Calculated properties

r²SCAN+U predicts that ilmenite-type MnVO3 (No. 2) has a saturation magnetic polarisation J_s of 0.00 T and a ferromagnetic stabilization energy relative to the lowest competing magnetic order of -9 meV per magnetic atom.
DFT (r2SCAN) gives YCoHfN3 (Pnma) (remark: the magnetic order is undecided) a saturation magnetic polarisation J_s of 0.17 T, a Fermi-level spin polarization magnitude of 84 % and a ferromagnetic stabilization energy relative to the lowest competing magnetic order of 1 meV per magnetic atom.